DFT results

PbAg2Se2 (space group I4/mmm)
functional: HSE06
theoretical band-gap energy: 0.77 eV

Ca3SSe2 (space group Immm)
functional: PBEsol+D3
theoretical band-gap energy: 2.01 eV